{"compound": "KNa2GdI6", "space_group": "C2", "method": "r²SCAN+rVV10", "incompressibility [GPa]": 10}
{"compound": "ordered Ta0.5Nb0.5Tc", "space_group": "Fm-3m", "system": "(110) facet", "method": "RPBE", "RPBE-calculated hydrogen adsorption energy ΔE_H* [eV]": -0.78, "RPBE-calculated sulfur adsorption energy ΔE_S* [eV]": -2.80, "RPBE adsorption energy difference E_ads(H) − E_ads(S) [eV]": 2.03}
{"compound": "Sr3Pt4In4", "space_group": "Immm", "system": "(110) facet", "method": "DFT-r2SCAN", "surface energy γ [J m-2]": 0.87}
{"compound": "BaMgBiF", "space_group": "P4/nmm", "method": "r²SCAN+rVV10", "formation enthalpy [eV atom⁻¹]": -2.13}
{"compound": "Bi12TiO20", "space_group": "I23", "method": "DFT-r2SCAN", "shear elastic modulus [GPa]": 32, "elastic modulus [GPa]": 81}
{"compound": "Na2MgBr4", "space_group": "Pbam", "system": "(121) facet", "method": "r²SCAN+rVV10", "surface energy γ [J m-2]": 0.33}
{"compound": "wurtzite-derived Zn2PN3", "method": "r²SCAN, without spin-orbit coupling, at 300 K", "DOS effective mass of electrons mde [mₑ]": 0.33, "density of states effective mass of holes mdh [mₑ]": 1.58}
{"compound": "La4ZrN4", "space_group": "R-3m", "system": "(0001) facet", "method": "DFT-r2SCAN", "surface energy γ [J m-2]": 0.60}